compound; symmetry; system; functional; theoretical band gap [eV]
tetragonal lithium aluminum telluride; I4̄2d, no. 122; -; hybrid DFT (HSE06); 3.13
Cs2Y2MgCdSe6; Amm2; on the lattice of Cs2Y2MgZnSe6; r2SCAN0; 4.25
tetragonal LuLi₂GaS₄; I4̄, no. 82; -; optB88-vdW+U; 3.00
MgYIr4; F-43m; -; N12-SX; 0.00